Within optB88-vdW//r2SCAN+rVV10, the reaction [C4H9S]* + Hf(NMe2)4 → NMe2* + [C4H9S]Hf(NMe2)3 (Hf(NMe2)4 = tetrakis(dimethylamido)hafnium) at a full inhibitor layer of butanethiol (bound by BuSH → C4H9S* + ½ H2; 5.7 per nm²), less one molecule per cell, on clean ruthenium (0001) surface (cell footprint 1.57 nm²) (remark: not checked against measurements; from a constrained structure, not a true saddle) is found to have a TS energy relative to separated reactants of 3.97 eV and an activation energy E_a referenced to the adsorbed state of 4.90 eV. The reaction O-[C4H12NSi]* + HfCp2Me2 → O-Hf(C5H5)2Me* + [C4H12NSi]Me (HfCp2Me2 = bis(cyclopentadienyl)dimethylhafnium) at a full inhibitor layer of bis(dimethylamino)dimethylsilane (bound by SiMe2(NMe2)2 + H* → SiC4H12N* + C2H7N; 1.7 per nm²) on amorphous HfO₂ with 6.7 OH per 100 Å² of surface (cell footprint 1.19 nm²) was studied in HSE06-D3(BJ)//r2SCAN+rVV10 (remark: not checked against measurements; a higher saddle may lie on the way; from a constrained structure, not a true saddle; one patch of a glass that a learned potential made), where its TS energy relative to separated reactants equals 2.81 eV and its activation energy E_a referenced to the adsorbed state equals 3.55 eV. Within rev-vdW-DF2//r2SCAN+rVV10, the reaction [C4H9O3P]H* + HfI4 → [C4H9O3P]HfI3* + HI at a full inhibitor layer of butylphosphonic acid (bound by BuPO3H2 + OH* → PC4H10O3* + H2O; 3.4 per nm²), less one molecule per cell, on amorphous SiO₂ with 4.1 OH per 100 Å² of surface (cell footprint 1.45 nm²) (remark: not checked against measurements; from a constrained structure, not a true saddle; one patch of a glass that a learned potential made; the products lie above the transition state; the slab has a lower form) is found to have a TS energy relative to separated reactants of -1.37 eV. Within r2SCAN+rVV10, the reaction N-H* + HfCl4 → N-HfCl3* + HCl at a full inhibitor layer of trichloro(propyl)silane (bound by Si(nPr)Cl3 + H* → SiC3H7Cl2* + HCl; 2.6 per nm²), less one molecule per cell, on a-Si₃N₄ with an areal density of 4.3 per nm² for NH₂ and 4.3 per nm² for NH (cell footprint 1.16 nm²) (remark: not checked against measurements; an unconfirmed saddle; its edge-sharing tetrahedra may be unusually reactive; one patch of a glass that a learned potential made; the slab has a lower form) is found to have a TS energy relative to separated reactants of 1.03 eV, an activation energy E_a referenced to the adsorbed state of 1.57 eV and an increase in TS energy caused by the inhibitor, relative to the uninhibited surface, each at its best site of 2.32 eV. Within r2SCAN+rVV10, the reaction Ru(tmm)(CO)3 → Ru(tmm)(CO)3* (between the inhibitors; Ru(tmm)(CO)3 = tricarbonyl(trimethylenemethane)ruthenium) at a full inhibitor layer of (dimethylamino)trimethylsilane (bound by SiMe3(NMe2) → SiC5H14N* + ½ H2; 2.0 per nm²) on clean molybdenum (110) surface (cell footprint 1.54 nm²) (remark: not checked against measurements; the inhibitors move aside, over an unknown barrier; the top may be a constrained point on the way into the layer) is found to have a TS energy relative to separated reactants of 0.24 eV. Within r2SCAN+rVV10, the reaction HfCl4 → HfCl3* + Cl* at a full inhibitor layer of butylphosphonic acid (bound by BuPO3H2 → PC4H10O3* + ½ H2; 5.4 per nm²) on clean tungsten (110) surface (cell footprint 1.48 nm²) (remark: not checked against measurements; the inhibitors move aside, over an unknown barrier; the top may be a constrained point on the way into the layer) is found to have a TS energy relative to separated reactants of 1.17 eV and an increase in TS energy caused by the inhibitor, relative to the uninhibited surface, each at its best site of 4.19 eV. The reaction MoCl5 → MoCl4* + Cl* at a full inhibitor layer of acetic acid (bound by AcOH + OH* → C2H3O2* + H2O; 5.4 per nm²) on amorphous Al₂O₃ with 7.2 OH per 100 Å² of surface (cell footprint 1.11 nm²) was studied in HSE06-D3(BJ)//r2SCAN+rVV10 (remark: not checked against measurements; from a constrained structure, not a true saddle; one patch of a glass that a learned potential made; the reference layer relaxed to a lower form; the slab has a lower form), where its TS energy relative to separated reactants equals 2.45 eV, its activation energy E_a referenced to the adsorbed state equals 3.67 eV and its increase in TS energy caused by the inhibitor, relative to the uninhibited surface, each at its best site equals 4.42 eV. Within r2SCAN+rVV10, the reaction [C5H9O2]* + MoCl5 → Cl* + [C5H9O2]MoCl4* at a full inhibitor layer of pivalic acid (bound by tBuCOOH → C5H9O2* + ½ H2; 3.9 per nm²), less one molecule per cell, on bare TiN(100) (1.78 nm² cell) (remark: not checked against measurements; from a constrained structure, not a true saddle) is found to have a TS energy relative to separated reactants of 0.68 eV. Within r2SCAN+rVV10, the reaction O-[C4H12NSi]* + MoO2Cl2 → O-MoOCl2(O[C4H12NSi])* at a full inhibitor layer of bis(dimethylamino)dimethylsilane (bound by SiMe2(NMe2)2 + H* → SiC4H12N* + C2H7N; 2.0 per nm²), less one molecule per cell, on amorphous TiO₂ with 4.1 OH per 100 Å² of surface (cell footprint 1.46 nm²) (remark: not checked against measurements; one patch of a glass that a learned potential made) is found to have a TS energy relative to separated reactants of -0.20 eV, an activation energy E_a referenced to the adsorbed state of 0.87 eV and a ΔE, separated reactants → adsorbed products of -1.26 eV. The reaction HfCp(NMe2)3 → Hf(C5H5)(NMe2)2* + NMe2* (HfCp(NMe2)3 = (cyclopentadienyl)tris(dimethylamido)hafnium) at a full inhibitor layer of acetylacetone (enol) (bound by Hacac → C5H7O2* + ½ H2; 2.7 per nm²) on clean copper (111) surface (cell footprint 1.48 nm²) was studied in rev-vdW-DF2//r2SCAN+rVV10 (remark: not checked against measurements; a structure isn't fully relaxed; from a constrained structure, not a true saddle; the inhibitors move aside, over an unknown barrier), where its TS energy relative to separated reactants equals 1.74 eV, its activation energy E_a referenced to the adsorbed state equals 2.35 eV and its increase in TS energy caused by the inhibitor, relative to the uninhibited surface, each at its best site equals 1.93 eV. The reaction Si-N + NH3 → Si-NH2 + H-N of one molecule with one Si-N bond in a-Si₄O₅N₂ (for one representative 1.71 Å Si–N bond, attacked Si coordinated by 4 N, leaving N by 3 Si, at 113° and 129° to the breaking bond) was studied in rev-vdW-DF2 on r2SCAN+rVV10 geometries (remark: barely checked against measurements; a learned potential made the glass; other bonds change too; probably about 0.2 eV too low, to judge by coupled cluster on molecules; the attacked bond doesn't fully break), where its TS energy (relative to the isolated molecule and bare glass) equals 2.17 eV. The reaction Si-O + NH3 → Si-NH2 + H-O of one molecule with one Si-O bond in Si₂₂C₂₂O₃₃H₆₆ supercell representing low-k OSG (SiCOH) with one terminal methyl per Si (single typical site: bond length 1.63 Å, Si under attack with 3 O and 1 C neighbors, departing O with 2 Si neighbors and a bond angle of 133°) was studied in r2SCAN+rVV10 (remark: barely checked against measurements; the glass is a bond-switching model; probably about 0.2 eV too low, to judge by coupled cluster on molecules), where its TS energy (relative to the isolated molecule and bare glass) equals 1.51 eV and its E_act with respect to the molecule's most favorable state next to the bond equals 1.66 eV. The reaction Si-CH3 + HCl → Si-Cl + CH4 of one molecule with one Si-CH3 bond in hydrogenated amorphous SiC with 42 atomic percent hydrogen (simulated as Si₄₀C₄₄H₆₀) (at one 1.89 Å bond picked as typical, with the attacked Si bonded to 3 C and 1 Si, and the leaving C to 3 H and 1 Si at angles of 107°, 107° and 119° to the bond) was studied in PBE0-D3(BJ) on r2SCAN+rVV10 geometries (remark: barely checked against measurements; the glass is a bond-switching model; probably about 0.2 eV too low, to judge by coupled cluster on molecules; the highest of 2 saddles), where its TS energy (relative to the isolated molecule and bare glass) equals 1.45 eV and its E_act with respect to the molecule's most favorable state next to the bond equals 1.98 eV. The reaction MoCl5 → MoCl4* + Cl* at a full inhibitor layer of acetylacetone (enol) (bound by Hacac + OH* → C5H7O2* + H2O; 2.8 per nm²), less one molecule per cell, on Co native oxide surface model: wurtzite CoO(0001), 5.7 OH/nm², all bridging (cell footprint 1.40 nm²) was studied in r2SCAN+rVV10 (remark: not checked against measurements), where its TS energy relative to separated reactants equals -3.42 eV, its activation energy E_a referenced to the adsorbed state equals 1.16 eV and its increase in TS energy caused by the inhibitor, relative to the uninhibited surface, each at its best site equals 0.66 eV. Within r2SCAN+rVV10, the reaction Si-H* + Ru(EtCp)2 → Si-Ru(EtCp)* + EtCpH (Ru(EtCp)2 = bis(ethylcyclopentadienyl)ruthenium) at a full inhibitor layer of (dimethylamino)trimethylsilane (bound by SiMe3(NMe2) + H* → SiC3H9* + C2H7N; 3.4 per nm²), less one molecule per cell, on 2×1 reconstruction of Si(100) with one OH and one H coadsorbed on each dimer and OH at the same end of every dimer in a row (cell footprint 1.18 nm²) (remark: not checked against measurements) is found to have a TS energy relative to separated reactants of 2.58 eV, an activation energy E_a referenced to the adsorbed state of 3.52 eV, a ΔE, separated reactants → adsorbed products of 1.51 eV and a reaction energy from the separated reactants to the separated products of 1.40 eV. Within optB88-vdW//r2SCAN+rVV10, the reaction O-H* + Hf(NMe2)4 → O-Hf(NMe2)3* + HNMe2 (Hf(NMe2)4 = tetrakis(dimethylamido)hafnium) at a full inhibitor layer of aniline (bound by aniline + OH* → C6H6N* + H2O; 4.2 per nm²), less one molecule per cell, on OH-covered Cu₂O(100) (5.6 bridging OH per nm²), a model for native Cu oxide (cell footprint 1.43 nm²) (remark: not checked against measurements) is found to have a TS energy relative to separated reactants of 0.34 eV, an activation energy E_a referenced to the adsorbed state of 1.51 eV, a ΔE, separated reactants → adsorbed products of 0.03 eV and a reaction energy from the separated reactants to the separated products of -0.43 eV.